{"compound": "Mg6La2Ge3 (magnesium lanthanum germanide)", "space_group": "#189", "system": "(10-10) surface plane, 14.2 Å slab", "method": "GGA-PBEsol", "DOS within ~0.2 eV of EF [states/eV per atom]": 0.419}